- (011) ZrVIr surface (Amm2): r²SCAN surface energy σ 2.57 J/m2
- Ca6SnO8 (Fm-3m): HSE ΔHf -2.78 eV atom⁻¹
- RbLi2Mn3SbAs2 (P4/nmm): r²SCAN calculated direct gap Eg^dir 1.06 eV
- Fe4Sn2B (I4/mcm): r²SCAN maximum local magnetic moment 2.57 μ_B, magnetic polarization J 1.18 T, magnitude of the spin polarisation of the Fermi-level density of states 51 %, FM stabilisation energy against the most favourable competing order 8 meV per magnetic atom
- SiC53 (F-43m): HSE density ρ 3.56 g/cm3, energy relative to competing phases 156 meV per atom
- CsLiSn2 (Fd-3m): r2SCAN+rVV10 incompressibility 15 GPa
- As2Te2Se (R-3m): G0W0 from r2SCAN quasi-particle gap from single-shot GW 0.68 eV [experimental value: As2Te2Se (amorphous): optical gap 0.83 eV (298 K, glass; edge at 15% transmission, 0.178 cm thick (absorption about 8 cm-1), optical transmission)]
- YCdAsSe (P3m1), neutral V_Se defect, Se-rich conditions: r2SCAN+rVV10 defect formation enthalpy ΔHf 3.77 eV
- (101) Pt4Zn11Al surface (P-42m): RPBE RPBE ΔE_ads(*O) -0.61 eV, RPBE ΔE_ads(*C) 3.75 eV, carbon adsorption energy minus oxygen adsorption energy calculated with the RPBE functional 4.35 eV
- Mg4In34CrSnN40 (Pm): r²SCAN net magnetization 0.00 μ_B/atom
- LiCuCdSiSe4 (I-4): r2SCAN+rVV10 ΔHf -0.70 eV atom⁻¹
- K3NaMgCl6 (R-3c): TDDFT on the F centre (PBE0, in an embedded cluster) band-averaged optical absorption energy of the F centre calculated with TD-DFT 3.02 eV, TD-DFT energy of the lowest component of the F-centre absorption band 2.92 eV, F-center band splitting (TDDFT) 0.26 eV
- ScTi4N5 (Immm): r²SCAN density ρ 5.19 g/cm3, energy relative to competing phases 13 meV per atom, cohesive energy of the solid 6.64 eV atom⁻¹, density of states at the Fermi level 0.37 per eV per atom
- germanium dioxide (Ia-3): r²SCAN net magnetization 0.00 μ_B/atom
- LaThSc2Ge2 (P4/mmm): r²SCAN maximum local magnetic moment 0.35 μ_B, magnetic polarization J 0.18 T, magnitude of the spin polarisation of the Fermi-level density of states 14 %, FM stabilisation energy against the most favourable competing order 6 meV per magnetic atom
- CuHg2Cd8MoTe8Se4 (Cm): r2SCANh average volume per atom 31.7 Å3/atom
- Zr21S8 (I4/m), (001) surface: r²SCAN surface energy σ 1.66 J/m2
- (210) Ir2GaAl surface (Fm-3m): r²SCAN work function φ 4.65 eV
- Y7Pt3 (P63mc): r²SCAN ΔHf -0.89 eV atom⁻¹
- Rb3Ta3W13S32 (P-6): r2SCAN+rVV10 density ρ 5.71 g/cm3, energy relative to competing phases 8 meV per atom, cohesive energy of the solid 5.66 eV atom⁻¹
- Cu2AuPS4 (I-42m): HSE06+D3 calculated direct gap Eg^dir 2.16 eV, calculated E_gap with SO coupling 1.99 eV, density ρ 5.65 g/cm3
- Cs2RbCuWTeS4 (P21/m): r2SCAN+rVV10 average volume per atom 34.4 Å3/atom
- MgHfAs2 (R-3m): r²SCAN density ρ 7.13 g/cm3, energy relative to competing phases -8 meV per atom, cohesive energy of the solid 4.39 eV atom⁻¹, density of states at the Fermi level 0.15 per eV per atom
- Pt2ZrAl (P63/mmc): r²SCAN ΔHf -1.24 eV atom⁻¹
- Ti8Ge15WO48 (P1): HSE average volume per atom 13.0 Å3/atom
- CdBeTe2 (P3m1): r2SCAN+rVV10 average volume per atom 26.4 Å3/atom
- NaLi3Rh2O6 (C2/m), (10-1) surface: r²SCAN surface energy σ 0.96 J/m2
- FePtB (Cmcm): r²SCAN density ρ 13.31 g/cm3, energy relative to competing phases 85 meV per atom, cohesive energy of the solid 5.70 eV atom⁻¹, density of states at the Fermi level 0.47 per eV per atom
- Pb2MnO6 (P42/mnm): r2SCAN+U incompressibility 171 GPa
- PbGd15O24 (P1): r²SCAN calculated band gap Eg 1.80 eV
- PbMgV2O8 (C2/m): r2SCAN+U average volume per atom 13.2 Å3/atom
- Bi12PdTa2WO28 (P1): HSE ΔHf -1.45 eV atom⁻¹